When ordered Ge$_{0.25}$Si$_{0.75}$ (I$\bar{4}$2d, tetragonal) is calculated with DFT (r2SCAN), the computed smallest direct band-gap energy E$_{g}$,dir is 0.84 eV.
When YSc2Al9 (P63/mmc) is calculated with DFT (r2SCAN), the ρ is 3.28 g cm⁻³, the formation energy with respect to competing phases is 32 meV atom⁻¹, the E$_{coh}$ is 4.16 eV atom⁻¹ and the density of states at the Fermi level is 0.33 per eV per atom.
We ran DFT (r2SCAN) on Si$_{3}$N$_{4}$ (P3, trigonal) (temperature: 300) and found that its κ$_{ph}$ ∥ c (300 K, BTE, r2SCAN) is 134.30 W m-1 K-1. As measured, Si3N4 (β, P63/m) has a thermal conductivity of 180 W/(m K) (single crystal, along c, single grain within a sintered ceramic, thermoreflectance microscopy).
When Cs2RbBiTe3 (P213) (temperature: 300) is calculated with r2SCAN+rVV10, the κ$_{ph}$ ∥ c (300 K, BTE, r2SCAN) is 0.15 W m-1 K-1.
When the (10$\bar{1}$1) surface of W$_{2}$B$_{3}$ (R$\bar{3}$m, rhombohedral) is calculated with r2SCAN+rVV10, the specific surface energy is 3.29 J/m².
We ran a thermal average over PBEsol's bands (fitted to HSE06's, with spin-orbit coupling) on CdBe$_{3}$Te$_{4}$ (P$\bar{4}$m2, tetragonal) (carriers: holes) and found that its hole transport effective mass m*$_{σ}$ from HSE06 bands is 0.419 m_0.
When Cd$_{3}$Sb$_{2}$O$_{8}$ (C2/m, monoclinic) is calculated with DFT (r2SCAN), the bulk modulus B is 120 GPa.
We ran a learned potential, on a structure that the potential relaxed and DFT didn't on NaPb$_{2}$ (P$\bar{3}$m1, trigonal) and found that its volume after relaxation with a machine-learning interatomic potential instead of DFT is 28.40 A^3/atom, its energy of formation ΔE$_{f}$ from a machine-learned interatomic potential at the geometry optimized with that potential rather than DFT is -0.147 eV atom⁻¹ and its energy relative to competing phases from a machine-learning potential, on a geometry optimized with the potential but not with DFT is 14 meV atom⁻¹.